Calculated properties

According to HSE06 hybrid DFT, a peroxo species hosting self-trapped holes (charge state +2) in amorphous In-Ga-Zn-O (cation composition 4:2:3) (on atoms within a few Å of an O site at the top of the valence band, originally bonded to In at 2.10 Å, In at 2.11 Å, In at 2.17 Å, Zn at 2.34 Å) (remark: a learned potential made the glass; not checked against measurements, and a related check on crystals missed; one site in one model) has a transition level below conduction band (+2/0) of 1.53 eV and a transition level above valence band (+2/0) of 0.83 eV.

At the HSE06 on r2SCAN geometries level, a Zn atom (bonded to 4 O; 2.57 Å from the defect) at an O vacancy holding one H (charge +1; as H on metal; the missing O was bonded to 1 In and 3 Zn; nearest metals Zn at 1.7 Å, In at 2.1 Å, Zn at 2.2 Å, Zn at 2.5 Å and Zn at 3.1 Å) in amorphous In-Zn oxide (In:Zn = 1:3) (remark: such values missed their lab check; a learned potential made the glass; the sign means little, as η is near 1) shows a quadrupole coupling C_Q of ⁶⁷Zn of 19.2 MHz.

According to optB88-vdW//rev-vdW-DF2, the reaction (EtCp)* → cyclo[C(CHCH3)CHCHCHCH]* + H* on Si-terminated IrSi(011) (axes b < a < c) (remark: the same calculation in rev-vdW-DF2 missed its lab check) has an activation barrier from the adsorbed reactant of 0.49 eV.

At the r2SCAN on HSE06 geometries level, Cu incorporated on the Hf sublattice (CuHf) in monoclinic hafnium dioxide (P21/c, No. 14) (charge -1, spin 1, about C1 symmetry, nucleus: O with 3 Hf at 2.13 to 2.22 Å and 1 Cu at 2.15 Å, 2.15 Å from the atom with the most spin) (remark: the ground state is unsure; in a test radical the isotropic part was over 25% off the all-electron value) shows an isotropic ¹⁷O hyperfine coupling a of -19.6 MHz and an axial ¹⁷O hyperfine coupling b (A∥ = a + 2b) of -9.26 MHz.

At the rev-vdW-DF2 level, the step c-[CH(O)CHCH2CH2CHCH](ad) → chd(ad) + O(ad) on the (111) facet of Ir (chd: 1,3-cyclohexadiene) (remark: this method missed its lab check) shows an activation barrier from the adsorbed reactant of 1.02 eV.

According to RPBE//rev-vdW-DF2, CH3O adlayer on the Ni-terminated δ-Ni2Si(100) surface (lattice parameters b < a < c) (1.05 nm² cell) (remark: not checked against measurements) has a mean formation energy per adsorbate (1.0 per nm², against CH4(g), H2O(g) and H2(g)) of 1.06 eV, a mean formation energy per adsorbate (2.9 per nm², against CH4(g), H2O(g) and H2(g)) of 1.09 eV, a mean formation energy per adsorbate (3.8 per nm², against CH4(g), H2O(g) and H2(g)) of 1.16 eV, a mean formation energy per adsorbate (5.7 per nm², against CH4(g), H2O(g) and H2(g)) of 1.30 eV, a mean formation energy per adsorbate (7.6 per nm², against CH4(g), H2O(g) and H2(g)) of 1.40 eV and a mean formation energy per adsorbate (10.5 per nm², against CH4(g), H2O(g) and H2(g)) of 1.94 eV.

At the r2SCAN meta-GGA level, the (310) face of cubic Mo (molybdenum) (Im-3m, No. 229) (15.9 Å slab, relaxed in the 1×1 cell, cut between atomic planes 1.00 Å apart) (remark: r2SCAN probably overstates the clean faces' magnetism) shows a work function of 3.8 eV. Experiment gives the (310) surface of Mo (Im-3m) a work function of 4.13 eV ((310) face, relative to emitter average, field emission).

At the scalar-relativistic CCSD(T) level, a single gas-phase pair of neutral Mo and Cd atoms (lowest electronic state found, spin-unrestricted) (remark: unlike r2SCAN's) shows a net number of unpaired spins (1.5 Å apart) of 2.